Simulation summary

optB88-vdW//rev-vdW-DF2 run on H2O* → OH* + H* on Ru(10-15) with 2.4 Me-amd per nm², 1.69 nm² cell, Me-amd: N,N'-dimethylacetamidinate (remark: the same calculation in rev-vdW-DF2 missed its lab check on clean surfaces' barriers) finished: activation energy (E_a) relative to the adsorbed reactant state = 0.69 eV, reverse E_a relative to isolated adsorbed products = 1.33 eV